L12 Pt3In in Pm-3m, cubic, +1.6% uniaxial strain along [110], other dimensions held by r²SCAN -> average DOS within approximately ±0.2 eV of the Fermi level 0.736 states/eV per atom, mean Fermi speed 4.105 10⁵ m/s, strain-induced change in total energy 3.946 meV per atom, σ (uniaxial, tension positive) 4.669 GPa